First-principles data

At the r2SCAN level, BeP2 (P21/c) shows a one-dimensional r.m.s. amplitude of vibration of beryllium atoms at 298 K of 0.083 Å and a one-dimensional r.m.s. amplitude of vibration of phosphorus atoms at 298 K of 0.071 Å. At the r2SCAN+rVV10 level, tetragonal Ag₂MgSnTe₄ (I-42m) shows a one-dimensional r.m.s. amplitude of vibration of silver atoms at 298 K of 0.200 Å, a one-dimensional r.m.s. amplitude of vibration of magnesium atoms at 298 K of 0.157 Å, a one-dimensional r.m.s. amplitude of vibration of tin atoms at 298 K of 0.130 Å and a one-dimensional r.m.s. amplitude of vibration of tellurium atoms at 298 K of 0.149 Å. At the r2SCAN level, VS (Cmcm) shows a one-dimensional r.m.s. amplitude of vibration of vanadium atoms at 298 K of 0.075 Å and a one-dimensional r.m.s. amplitude of vibration of sulfur atoms at 298 K of 0.071 Å. At the r2SCAN+rVV10 level, monoclinic C₂H₆ClCuSe (P2₁/c) shows a one-dimensional r.m.s. amplitude of vibration of copper atoms at 298 K of 0.172 Å, a one-dimensional r.m.s. amplitude of vibration of carbon atoms at 298 K of 0.183 Å, a one-dimensional r.m.s. amplitude of vibration of hydrogen atoms at 298 K of 0.261 Å, a one-dimensional r.m.s. amplitude of vibration of selenium atoms at 298 K of 0.146 Å and a one-dimensional r.m.s. amplitude of vibration of chlorine atoms at 298 K of 0.178 Å. At the r2SCAN+rVV10 level, cubic SnSe₂ (Fd-3m) shows a one-dimensional r.m.s. amplitude of vibration of tin atoms at 298 K of 0.103 Å and a one-dimensional r.m.s. amplitude of vibration of selenium atoms at 298 K of 0.104 Å. At the r2SCAN level, cubic K₄CaNp₃O₁₂ (Im-3m) shows a one-dimensional r.m.s. amplitude of vibration of potassium atoms at 298 K of 0.123 Å, a one-dimensional r.m.s. amplitude of vibration of calcium atoms at 298 K of 0.075 Å, a one-dimensional r.m.s. amplitude of vibration of neptunium atoms at 298 K of 0.057 Å and a one-dimensional r.m.s. amplitude of vibration of oxygen atoms at 298 K of 0.124 Å. According to r2SCAN, hexagonal YPt₂B (P6₂22) has a one-dimensional r.m.s. amplitude of vibration of yttrium atoms at 298 K of 0.076 Å, a one-dimensional r.m.s. amplitude of vibration of platinum atoms at 298 K of 0.077 Å and a one-dimensional r.m.s. amplitude of vibration of boron atoms at 298 K of 0.084 Å. According to r2SCAN+U, rhombohedral Rb₂Nb₆VCl₁₈ (R-3) has a one-dimensional r.m.s. amplitude of vibration of rubidium atoms at 298 K of 0.165 Å, a one-dimensional r.m.s. amplitude of vibration of niobium atoms at 298 K of 0.085 Å, a one-dimensional r.m.s. amplitude of vibration of vanadium atoms at 298 K of 0.095 Å and a one-dimensional r.m.s. amplitude of vibration of chlorine atoms at 298 K of 0.113 Å. At the r2SCAN+U level, monoclinic Y₂CoGeO₆ (P2₁/c) shows a one-dimensional r.m.s. amplitude of vibration of yttrium atoms at 298 K of 0.066 Å, a one-dimensional r.m.s. amplitude of vibration of cobalt atoms at 298 K of 0.066 Å, a one-dimensional r.m.s. amplitude of vibration of germanium atoms at 298 K of 0.056 Å and a one-dimensional r.m.s. amplitude of vibration of oxygen atoms at 298 K of 0.074 Å. According to r2SCAN+U, sarcopside-type Co₃(PO₄)₂ (P2₁/c) has a one-dimensional r.m.s. amplitude of vibration of cobalt atoms at 298 K of 0.078 Å, a one-dimensional r.m.s. amplitude of vibration of phosphorus atoms at 298 K of 0.067 Å and a one-dimensional r.m.s. amplitude of vibration of oxygen atoms at 298 K of 0.086 Å. According to r2SCAN+rVV10, trigonal Sr₃TeS₂ (P-3m1) has a one-dimensional r.m.s. amplitude of vibration of strontium atoms at 298 K of 0.097 Å, a one-dimensional r.m.s. amplitude of vibration of tellurium atoms at 298 K of 0.096 Å and a one-dimensional r.m.s. amplitude of vibration of sulfur atoms at 298 K of 0.097 Å. According to r2SCAN, monoclinic Li₄Sr₃Ge₂N₆ (C2/m) has a one-dimensional r.m.s. amplitude of vibration of lithium atoms at 298 K of 0.113 Å, a one-dimensional r.m.s. amplitude of vibration of strontium atoms at 298 K of 0.099 Å, a one-dimensional r.m.s. amplitude of vibration of germanium atoms at 298 K of 0.065 Å and a one-dimensional r.m.s. amplitude of vibration of nitrogen atoms at 298 K of 0.085 Å.